First-principles data

r2SCAN meta-GGA predicts that Ru at the Σ9 symmetric tilt boundary with GB plane (114) and tilt axis [1-10] in bcc W (one solute per 0.85 nm² of GB, occupying the most loosely packed W site) (remark: this method missed its lab check) has a segregation energy ΔE_seg from a bulk W substitutional site (negative if bound) of -0.60 eV.